With TASK, we obtain for oxygen-vacancy–hydrogen complex near the interface of an amorphous HfO₂ film on amorphous Al₂O₃ (0.9 Å into the a-HfO₂ from interface 1) (remark: one site in one model; shallow levels aren't counted; the passivant doesn't stay bonded at the defect; includes a wider rearrangement of the stack; its depth differs with its charge) a stable charge state at the a-HfO₂ VBM of 3 e and a thermodynamically stable charge state for EF at the a-HfO₂ CBM of -1 e.